crystal & space group & system & functional & remark & volume [Å³/atom] \\
\hline
HfZr$_5$S$_6$ & P$\bar{6}$2m & - & r2SCAN meta-GGA & - & 19.8 \\
Cu6CoNi & P-6m2 & - & EAM (force field) & - & 11.8 \\
ScBiSeTe$_2$ & R$\bar{3}$m & - & r2SCAN+D3(BJ) & - & 30.3 \\
GaLuO$_3$ & P2/m & - & GAM & - & 19.8 \\
Co5Ni2 & C2/m & - & SevenNet-0 (machine-learned potential) & - & 10.9 \\
Au$_6$CuAl$_2$ & C2/m & +3.6% (001) biaxial strain & EAM (force field) & - & 17.1 \\
Zr$_3$TiCo$_4$Ge$_4$ & Pm & - & r2SCAN meta-GGA & - & 14.9 \\
Nb$_5$W$_4$Co & P4/mmm & -1.5% (100) biaxial strain & r2SCAN meta-GGA & not the ground state; doubtful & 16.1 \\